Ru2Ir9Co (space group P4/mmm) / PET-OMat-S (machine-learned potential) (remark: without LO-TO splitting) / highest zone-center phonon 220 cm⁻¹
Ti2TaV3C4 (space group P-3m1) / MACE-MPA-0 (machine-learned potential) (remark: without LO-TO splitting) / highest zone-center phonon 619 cm⁻¹
MnFe5Pt6 (space group Cmmm) / DFT (PBEsol) (remark: not the ground state; without LO-TO splitting) / highest zone-center phonon 269 cm⁻¹
KPH (space group P1) / DFT (PBEsol) (remark: without LO-TO splitting) / highest zone-center phonon 2099 cm⁻¹
KRhBr6 (space group R-3) / DFT (PBEsol) (remark: without LO-TO splitting) / highest zone-center phonon 239 cm⁻¹
CTe2 (space group P42/mnm) / HSE06+D3 (remark: without LO-TO splitting) / highest zone-center phonon 1138 cm⁻¹
RuVCoGa (space group F-43m) / MACE-MPA-0 (machine-learned potential) (remark: without LO-TO splitting) / highest zone-center phonon 235 cm⁻¹
C5H8N4O4 (space group Cc), at 2 GPa / SevenNet-0+D3(BJ) (machine-learned potential) (remark: without LO-TO splitting) / highest zone-center phonon 3400 cm⁻¹
WZn6 (space group Fm-3m) / PET-OMAD-S (machine-learned potential) (remark: without LO-TO splitting) / highest zone-center phonon 234 cm⁻¹
CuPtNi2Al2 (space group Amm2) / EAM (force field) (remark: without LO-TO splitting) / highest zone-center phonon 312 cm⁻¹
TiOsFeAl (space group F-43m) / DFT (PBEsol) (remark: without LO-TO splitting) / highest zone-center phonon 346 cm⁻¹
Ba3HfGeO7 (space group I4mm) / MACE-MPA-0 (machine-learned potential) (remark: without LO-TO splitting) / highest zone-center phonon 618 cm⁻¹